Computed values

compound; space group; case; functional; remark; electron effective mass [m_0]
monoclinic LaY4LuO9; Cm, monoclinic; -; SCAN; -; 1.10
tetragonal Mg2ZnO3; I4/mmm, tetragonal; biaxial ε∥ = +0.5%, (100) plane; mBJ; -; 0.39
rhombohedral COTe; R3m, rhombohedral; at 0.5 GPa; HLE17; doubtful; 1.58
orthorhombic LuGeNO2; Imma, orthorhombic; -; DFT-PBEsol; -; 0.79
orthorhombic PbMgLa2O5; Immm, orthorhombic; -; rSCAN; -; 0.47
MgAgAlSe3; Cm; -; DFT-HSE06; -; 0.19
orthorhombic Al2GaPAs2; Imm2, orthorhombic; -; rev-vdW-DF2; doubtful; 0.21
vacancy-ordered double perovskite Rb2SeBr6; Fm-3m, cubic; at 4 GPa; DFT-PBEsol; -; 0.23
rocksaline MgWN2; -; -; r2SCAN+SOC; -; 0.48
AgCuCdSiS4; I-4; -; AM05; -; 0.18
C6H2Br2N2O; P212121; -; r2SCAN+D3(BJ)-ATM; -; 4.25
orthorhombic Na2PtS2; Immm, orthorhombic; +0.8% uniaxial strain parallel to [010]; DFT-PBEsol; doubtful; 0.40
tetragonal PbSnMgSe3; I4mm, tetragonal; -; DFT-PBEsol; doubtful: the gap is so narrow that the bands may be inverted; 0.21
alpha-La2WO6; -; biaxial ε∥ = -2.25%, (001) plane; DFT-HSE06; -; 1.37
orthorhombic RbLi2BrCl2; Immm, orthorhombic; -; TASK; -; 0.46
triclinic C6H9N5Pd; P-1, triclinic; at 4 GPa; rVV10; doubtful; 3.99